## Mn2NbGa in Fm-3m, (331) surface
r2SCAN results
work function φ: 3.86 eV

## Zr3Ir3GaSi2 in P-62m
PBEsol results
net magnetization: 0.00 μB/atom

## NaLi5O3 in P4/nmm
evGW0 results
theoretical energy gap: 7.96 eV

## VMoAl3Si in C2
r2SCAN results
theoretical energy gap: 0.00 eV

## Sc4As3 in I-43d
r2SCAN results
shear modulus μ: 48 GPa
elastic modulus: 123 GPa

## Mo26Sb in Im-3m
r2SCAN results
calculated density: 10.20 g/cm^3
energy relative to competing phases: 22 meV/atom
cohesive energy per atom: 5.49 eV/atom
Fermi-level density of states: 0.54 per eV per atom

## ordered SrHf0.5Zr0.5O3 in P21/c
r2SCAN results
ΔE_f: -3.64 eV/atom

## (0001) Zr5Pb3O surface in P63/mcm
r2SCAN results
work function φ: 3.31 eV